## NbSe2 (space group R-3m), sheet, 2 layers
optB88-vdW results
average DOS within approximately ±0.2 eV of the Fermi level: 0.694 states/eV per atom

## Sn3Si2CGe4 (100) surface (space group No. 44), 8.0 Å film
PBE+D3(BJ) results
average DOS within approximately ±0.2 eV of the Fermi level: 0.398 states/eV per atom

## VMn (110) surface (space group No. 221), 11.9 Å film
LDA results
remark: doubtful
average DOS within approximately ±0.2 eV of the Fermi level: 0.803 states/eV per atom

## ordered W0.5Mo0.5Si2, (100)-oriented slab, about 8 Å thick ({001} on the underlying tetragonal axes), with As for the outermost Si
GGA-PBE results
average DOS within approximately ±0.2 eV of the Fermi level: 0.738 states/eV per atom

## ZrPtGe2 (space group Pmn21), (010) surface, 12.4 Å film
GGA-PBE results
average DOS within approximately ±0.2 eV of the Fermi level: 0.425 states/eV per atom

## PtGe2 (space group No. 58)
revPBE results
average DOS within approximately ±0.2 eV of the Fermi level: 0.338 states/eV per atom

## ordered Hf0.5Ti0.5Si2 (010) surface (space group No. 38), 3.6 Å film
vdW-DF-C09 results
average DOS within approximately ±0.2 eV of the Fermi level: 1.114 states/eV per atom

## orthorhombic NiGe (space group Pnma), (100) surface, 8.0 Å film
GGA-PBE results
average DOS within approximately ±0.2 eV of the Fermi level: 0.541 states/eV per atom

## MoRe (space group No. 166)
GGA-PBEsol results
average DOS within approximately ±0.2 eV of the Fermi level: 0.912 states/eV per atom
average Fermi velocity: 6.343 10⁵ m/s

## NiAl3 (010) surface (space group No. 12), 8.3 Å film
LDA results
average DOS within approximately ±0.2 eV of the Fermi level: 0.373 states/eV per atom

## WAlAs (space group I4mm)
GGA-PBE results
average DOS within approximately ±0.2 eV of the Fermi level: 0.160 states/eV per atom
average Fermi velocity: 4.179 10⁵ m/s

## δ-WN (11-20) surface, 5.7 Å film
GGA-PBE results
average DOS within approximately ±0.2 eV of the Fermi level: 0.335 states/eV per atom

## SnSTe (001) surface (space group No. 216), 11.3 Å film
GGA-PBEsol results
average DOS within approximately ±0.2 eV of the Fermi level: 0.246 states/eV per atom

## Ru2PtNi (space group P4mm), (110) surface, 5.7 Å film
GGA-PBEsol results
average DOS within approximately ±0.2 eV of the Fermi level: 1.268 states/eV per atom

## 4H-Cu (0001) surface, 4.2 Å film
PBE+D4 results
average DOS within approximately ±0.2 eV of the Fermi level: 0.347 states/eV per atom

## BaPbSO6 (110) surface (space group No. 216), 8.8 Å film
r²SCAN results
remark: doubtful: the cell's symmetry or starting geometry may have kept it from a lower structure
average DOS within approximately ±0.2 eV of the Fermi level: 1.280 states/eV per atom

## TiVSi4 (space group Amm2), (010) surface, 8.7 Å film
GGA-PBEsol results
average DOS within approximately ±0.2 eV of the Fermi level: 0.594 states/eV per atom

## FeCoNi (space group Imm2)
GGA-PBEsol results
average DOS within approximately ±0.2 eV of the Fermi level: 1.124 states/eV per atom
average Fermi velocity: 2.478 10⁵ m/s
spin polarization around the Fermi energy: -66.80 %
maximum atom-resolved spin moment: 2.512 Bohr magnetons

## Mo3Sn (0001) surface (space group No. 194), 9.3 Å film
GGA-PBE results
average DOS within approximately ±0.2 eV of the Fermi level: 0.469 states/eV per atom

## ZnIn2 (space group No. 140)
GGA-PBE results
average DOS within approximately ±0.2 eV of the Fermi level: 0.395 states/eV per atom

## CrP, (001)-oriented slab, about 9 Å thick, with Sb for the outermost P
GGA-PBE results
average DOS within approximately ±0.2 eV of the Fermi level: 0.768 states/eV per atom
spin polarization around the Fermi energy: 3.92 %
maximum atom-resolved spin moment: 1.881 Bohr magnetons

## B31 NiSi (001) surface, 5.5 Å film
r²SCAN results
average DOS within approximately ±0.2 eV of the Fermi level: 0.575 states/eV per atom

## MnFe (space group Pm-3m), (110) surface, 11.6 Å film
LDA results
remark: doubtful
average DOS within approximately ±0.2 eV of the Fermi level: 1.340 states/eV per atom
spin polarization around the Fermi energy: 35.74 %
maximum atom-resolved spin moment: 2.673 Bohr magnetons

## Ta2NbGe6 (001) surface (space group No. 21), 13.6 Å film
GGA-PBE results
average DOS within approximately ±0.2 eV of the Fermi level: 0.647 states/eV per atom

## Zr4AlPb (space group No. 187)
GGA-PBEsol results
average DOS within approximately ±0.2 eV of the Fermi level: 0.830 states/eV per atom

## AlB2-type YB2 (space group P6/mmm), (11-20) surface, 11.5 Å film
GGA-PBEsol results
average DOS within approximately ±0.2 eV of the Fermi level: 0.376 states/eV per atom

## Ag2InSn (space group P21/m), (010) surface, 4.9 Å film
r²SCAN results
average DOS within approximately ±0.2 eV of the Fermi level: 0.362 states/eV per atom

## In2GaSe4 (space group No. 156), freestanding sheet, 2 layers
optB88-vdW results
average DOS within approximately ±0.2 eV of the Fermi level: 0.433 states/eV per atom

## GeSiCSn (11-20) surface (space group No. 160), 5.6 Å film
GGA-PBEsol results
average DOS within approximately ±0.2 eV of the Fermi level: 0.430 states/eV per atom

## WTiSi2 (space group Imm2)
GGA-PBE results
average DOS within approximately ±0.2 eV of the Fermi level: 0.362 states/eV per atom
average Fermi velocity: 5.218 10⁵ m/s

## IrPd2NiGe2 (010) surface (space group No. 11), 3.8 Å film
rVV10 results
average DOS within approximately ±0.2 eV of the Fermi level: 0.750 states/eV per atom

## C54 TiSi2 (space group Fddd), (010) surface, 6.1 Å film
GGA-PBE results
average DOS within approximately ±0.2 eV of the Fermi level: 0.620 states/eV per atom